[r2SCAN+DMFT at 600 K with a fixed double counting] Ni6GaSi (space group P4/mmm): relative change in resistivity for a tenfold reduction in the assumed scattering rate = 81 %